Simulation summary

Compound & Symmetry & System & Theory & Result \\
\hline
ZnCoPF & I4/mmm, tetragonal & - & r²SCAN+rVV10 & density 5.60 g/cm³; energy above competing phases 342 meV/atom; cohesive energy 3.68 eV/atom; states at Fermi level 0.39 per eV per atom \\
Nb7C2 & R-3m, rhombohedral & - & DFT-r2SCAN & net magnetic moment 0.00 μB per atom \\
W2NiO6 & C2/m, monoclinic & - & r²SCAN+U & largest atomic moment 1.68 μB; magnetisation 0.00 T; lead of parallel spins over the best other order -33 meV per magnetic atom \\
Fe2Zn7O10 & R3m, rhombohedral & - & r²SCAN+U & shear modulus 48 GPa; Young's modulus 131 GPa \\
InTiO3 & P21/c & - & r²SCAN+U & density 5.14 g/cm³; energy above competing phases 126 meV/atom \\
Nb2Fe2LuLaCa2SrAs2N6S & I4mm, tetragonal & - & DFT-r2SCAN & net magnetic moment 0.00 μB per atom \\
SiTe3 & Pna2_1, orthorhombic & - & r²SCAN+rVV10 & net magnetic moment 0.00 μB per atom \\
ZrBaN2 & P4/nmm, tetragonal & - & diffusion Monte Carlo on cohesion (with LDA's fixed nodes, against r²SCAN) & correction by diffusion Monte Carlo to the cohesive energy 0.01 eV per atom \\
CaSiAs2S6 & P1, triclinic & - & DFT-r2SCAN & density 2.65 g/cm³; energy above competing phases 44 meV/atom; cohesive energy 3.80 eV/atom \\
Au2SbO3 & P-31m, trigonal & - & r²SCAN+rVV10 & net magnetic moment 0.00 μB per atom \\
BeB2C2 & P6_3/mmc, hexagonal & - & DFT-r2SCAN & net magnetic moment 0.00 μB per atom \\
AlIrMn2 & Pnma, orthorhombic & - & DFT-r2SCAN & volume 13.8 Å³ per atom \\
V3Fe2ZnO11 & P-1, triclinic & - & r²SCAN+U & largest atomic moment 3.86 μB; magnetisation 0.00 T; lead of parallel spins over the best other order -6 meV per magnetic atom \\
Sn3GeTe4 & Pm & - & r²SCAN+rVV10 & volume 30.8 Å³ per atom \\
Sb2Se2S & R-3m, rhombohedral & - & r²SCAN+rVV10 & formation energy -0.28 eV per atom \\
PdNi4Co4 & I4/mmm, tetragonal & - & DFT-r2SCAN & cohesive energy 4.60 eV/atom; states at Fermi level 0.86 per eV per atom \\
SrZnSn5 & I4/mmm & - & DFT-r2SCAN & density 6.15 g/cm³; energy above competing phases 136 meV/atom; cohesive energy 2.93 eV/atom; states at Fermi level 0.37 per eV per atom \\
Sn3Ni2O8 & R-3m, rhombohedral & start: HSE06 & spin-polarised G0W0@HSE06 & margin from the conduction edge up to the lowest empty d level by G0W0 from HSE06 1.13 eV \\
MnHoPS & C2/m, monoclinic & - & r²SCAN+rVV10 & formation energy -1.47 eV per atom \\
SnSr3OSe4 & Pca2_1, orthorhombic & compare: mixture & BEEF-vdW against the same mixture relaxed again & energy in BEEF-vdW above the mixture of its competing phases -4 meV per atom \\
SrC2 & P2, monoclinic & - & DFT-r2SCAN & shear modulus 23 GPa; Young's modulus 63 GPa \\
CoNiYO4 & P-1, triclinic & - & r²SCAN+U & density 5.68 g/cm³; energy above competing phases 71 meV/atom \\
ZnSrTe2 & Pmn2_1, orthorhombic & - & DFT-r2SCAN & formation energy -1.26 eV per atom \\
SnLa2O4 & P3_1, trigonal & - & r²SCAN+rVV10 & net magnetic moment 0.00 μB per atom \\